Calculated properties

Formula, Symmetry, System, Method, Remark, Trap level Et − Ev (4+/2+) [eV], Trap depth Ec − Et (4+/2+) [eV], Trap level Et − Ev (2+/0) [eV], Trap depth Ec − Et (2+/0) [eV]
Cs2I4O11, "P21/c, #14", "S substituting for O, crystallographic site 4e, x/a = 0.4, y/b = 0.03, z/c = 0.61", r²SCAN with HSE06 band edges, further charges may be stable, 1.19, 3.14, 1.40, 2.93